DFT results

crystal & system & functional & remark & electron injection barrier shift (positive = EWF increase) [eV] \\
\hline
interstitial O in a stack of amorphous HfO2 between TiN(111) electrodes with 5.2 more O per nm² & 1.3 Å from the electrode's outer plane at interface 1, 8.6×10¹³ per cm² & LAK & one site in one model; the defect moves or rebonds away from this site; includes a wider rearrangement of the stack; only its sign was checked against measurements & 0.53 \\
an N vacancy in a stack of orthorhombic Hf0.5Zr0.5O2 between TiN(111) electrodes with 5.6 more O per nm² & 3.5 Å inside the electrode from interface 1, at a site bonded to 6 Ti, 6.3×10¹³ per cm² & HSE & one site in one model; run without spin; only its sign was checked against measurements & -0.03 \\
Al on Ti's site in a stack of amorphous Ta2O5 between TiN(001) electrodes with 5.2 more O per nm² & in the electrode's outer plane at interface 1, at a site bonded to 5 N + 1 O, 8.6×10¹³ per cm² & GGA-PBEsol & one site in one model; only its sign was checked against measurements & 0.08 \\
Si doping on the Hf site in an amorphous HfO$_{2}$ capacitor stack with Pt(111) electrodes on both sides & 3.2 Å from the electrode's outer plane at interface 1, in the amorphous HfO2, at a site bonded to 6 O, 9.9×10¹³ per cm² & LAK & one site in one model; another form of the defect shifts it differently; run without spin; only its sign was checked against measurements & 0.49 \\
H_O in the Ti$_{3}$AlC(001)/m-HfO$_{2}$(001)/Ti$_{3}$AlC(001) stack & 1.6 Å from the electrode's outer plane at interface 1, at a site bonded to 2 Hf + 1 Ti, 7.5×10¹³ per cm² & HSE & one site in one model; run without spin; only its sign was checked against measurements & 0.14 \\
interstitial O in a stack of monoclinic HfO2(010) between Mo(110) electrodes with 5.6 more O per nm² & 1.5 Å from the electrode's outer plane at interface 2, 9.4×10¹³ per cm² & GGA-PBEsol & one site in one model; only its sign was checked against measurements & 0.01 \\
Nb on Si's site in a stack of amorphous SiO$_{2}$ between Mo(110) electrodes with 1.8 more O per nm² & 2.6 Å from the electrode's outer plane at interface 1, at a site bonded to 4 O, 8.9×10¹³ per cm² & LAK & one site in one model; includes a wider rearrangement of the stack; only its sign was checked against measurements & 0.22 \\
oxygen vacancy in a metal-insulator-metal structure with amorphous Al$_{2}$O$_{3}$ and W(110) electrodes & 1.4 Å from the electrode's outer plane at interface 1, at a site bonded to 1 Al + 3 W, 8.8×10¹³ per cm² & LAK & one site in one model; another form of the defect shifts it differently; only its sign was checked against measurements & -0.36 \\
interstitial H atom in a symmetric Mo(110)/amorphous Al$_{2}$O$_{3}$/Mo(110) structure & 2.7 Å inside the electrode from interface 1, 8.9×10¹³ per cm² & HSE & one site in one model; only its sign was checked against measurements & 0.02 \\
Al-substituted Ti site in an a-Al$_{2}$O$_{3}$ layer stack contacted by TiN(001) electrodes & in the electrode's outer plane at interface 1, at a site bonded to 5 N + 1 O, 8.6×10¹³ per cm² & r²SCAN & one site in one model; only its sign was checked against measurements & -0.04 \\
interstitial Cl in a stack of amorphous SiO$_{2}$ sandwiched between Ru(0001) electrodes, with an excess of 1.1 O per nm² & 1.9 Å from the electrode's outer plane at interface 1, 10.5×10¹³ per cm² & GGA-PBEsol & one site in one model; only its sign was checked against measurements & -0.07 \\
O vacancy in a stack of amorphous HfO2 and amorphous SiO2 between TiN(001) electrodes with 1.7 more O per nm² & 2.0 Å from the electrode's outer plane at interface 2 (with the amorphous SiO2), at a site bonded to 1 Si + 1 Ti, 8.6×10¹³ per cm² & HSE & one site in one model; only its sign was checked against measurements & 0.20 \\
La on Si's site in a stack of amorphous SiO$_{2}$ between W(110) electrodes with 1.8 more O per nm² & 3.0 Å from the electrode's outer plane at interface 1, at a site bonded to 4 O, 8.8×10¹³ per cm² & HSE & one site in one model; the defect moves or rebonds away from this site; includes another atom's leaving its site; only its sign was checked against measurements & -0.24 \\
interstitial O in a stack of orthorhombic Hf0.5Zr0.5O2 between W(001) electrodes with 6.0 more O per nm² & in the electrode's outer plane at interface 2, 7.5×10¹³ per cm² & r²SCAN & one site in one model; includes a wider rearrangement of the stack; only its sign was checked against measurements & -0.06 \\
N interstitial in a stack of monoclinic ZrO$_{2}$(010) between two TiN(001) electrodes & 2.0 Å from the electrode's outer plane at interface 1, 9.2×10¹³ per cm² & HSE & one site in one model; the defect moves or rebonds away from this site; only its sign was checked against measurements & 0.44 \\
vacancy on an O site in a stack of amorphous Al$_{2}$O$_{3}$ with TaN(001) electrodes on both sides & 2.1 Å from the electrode's outer plane at interface 2, at a site bonded to 3 Al + 1 Ta, 8.0×10¹³ per cm² & r²SCAN & one site in one model; the defect moves or rebonds away from this site; another form of the defect shifts it differently; only its sign was checked against measurements & 0.29 \\